{"formula": "bare a-HfO2", "case": "MoF6 adsorbed, 1.19 nm² supercell", "xc": "rev-vdW-DF2//r²SCAN+rVV10", "remark": "this method missed its lab check on desorption; a lower, reacted state exists; includes a rearrangement of the surface; one patch of a glass that a learned potential made", "adsorption energy for molecular (undissociated) adsorption, negative if favorable [eV]": -2.43}